Calculated properties

Calculations on Pt8Cu (space group No. 139) with r²SCAN yield a second-order elastic constant C33 of 337.4 GPa, a second-order elastic constant C44 of 99.26 GPa and a polycrystalline Poisson's ratio ν (Hill average) of 0.361.